Simulation summary

- ScIn4AlN6 (space group C2), neutral vacancy on the In sublattice (V_In) (site 3 of 4), periodic cell with 36 atoms: BLYP total magnetic moment per cell 3.001 Bohr magnetons, maximum site-projected spin moment 0.506 Bohr magnetons
- SrMnCr2O8 (space group P-3), V substituting for Cr, 1 in 6: r2SCAN meta-GGA (remark: not the ground state) total magnetic moment per cell 14 Bohr magnetons, maximum site-projected spin moment 3.753 Bohr magnetons
- Eu2OI2 (space group Ibam), N atom occupying an O lattice site (N_O), substituted fraction x = 1/6: DFT (PBEsol) total magnetic moment per cell 83 Bohr magnetons, maximum site-projected spin moment 6.659 Bohr magnetons
- HfGe3Si2N8 (space group C2/m), C atom occupying a N lattice site (C_N) (next to 1 Ge, 1 Hf and 2 Si), substituted fraction x = 1/16: r2SCAN meta-GGA total magnetic moment per cell 0.997 Bohr magnetons, maximum site-projected spin moment 0.376 Bohr magnetons
- Ga4TeS3 (space group P3m1), neutral vacancy on the Ga sublattice (V_Ga) (site 1 of 4), periodic cell with 32 atoms: rVV10 (remark: doubtful) total magnetic moment per cell 0.223 Bohr magnetons, maximum site-projected spin moment 0.029 Bohr magnetons
- CsNbP2O8 (space group C2/m), Br atom occupying an O lattice site (Br_O) (site 3 of 3), substituted fraction x = 1/24: r2SCAN+rVV10 total magnetic moment per cell 1 Bohr magnetons, maximum site-projected spin moment 0.502 Bohr magnetons
- MgLu2TiO6 (space group P21/c), neutral Ti vacancy, 40-atom cell: AM05 total magnetic moment per cell 4 Bohr magnetons, maximum site-projected spin moment 0.583 Bohr magnetons
- two-layer pseudowollastonite (CaSiO3), Cu atom occupying a Ca lattice site (Cu_Ca) (site 2 of 2), substituted fraction x = 1/6: r2SCAN+D3(BJ)-ATM total magnetic moment per cell 1 Bohr magnetons, maximum site-projected spin moment 0.722 Bohr magnetons
- PbCo2F6 (space group P-31m), neutral interstitial O atom (O_i), periodic cell with 27 atoms: DFT (PBEsol) total magnetic moment per cell 20 Bohr magnetons, maximum site-projected spin moment 2.664 Bohr magnetons
- Na2PdH4 (space group I4/mmm), Fe atom occupying a Pd lattice site (Fe_Pd), substituted fraction x = 1/4: r2SCAN meta-GGA total magnetic moment per cell 2 Bohr magnetons
- ε-InSe, B atom occupying a Se lattice site (B_Se) (site 2 of 2), substituted fraction x = 1/16: r2SCAN+rVV10 total magnetic moment per cell 1 Bohr magnetons, maximum site-projected spin moment 0.301 Bohr magnetons
- half-Heusler LiMgN, Cd atom occupying a Li lattice site (Cd_Li), substituted fraction x = 1/16: Hartree-Fock (remark: doubtful) total magnetic moment per cell 0.000 Bohr magnetons, maximum site-projected spin moment 0.000 Bohr magnetons
- CsNa2Bi (space group R-3m), neutral vacancy on the Bi sublattice (V_Bi), periodic cell with 32 atoms: DFT (PBEsol) (remark: doubtful) total magnetic moment per cell 0.426 Bohr magnetons, maximum site-projected spin moment 0.011 Bohr magnetons
- Fe2PtNi (space group I4/mmm), Ru substituting for Fe, 1 in 16: N12 (remark: doubtful) total magnetic moment per cell 47.93 Bohr magnetons
- RuAl2 (space group I4/mmm), Zr atom occupying a Ru lattice site (Zr_Ru), substituted fraction x = 1/9: mBEEF (remark: doubtful: the moment doesn't fit the electron count, so bands are partly filled on this k-mesh) total magnetic moment per cell 1.829 Bohr magnetons, maximum site-projected spin moment 0.671 Bohr magnetons
- Co2PtNi2Al5 (space group P4mm), neutral Pt-on-Co antisite defect (Pt_Co) (site 2 of 2), periodic cell with 40 atoms: DFT (PBEsol) (remark: doubtful) total magnetic moment per cell 0.673 Bohr magnetons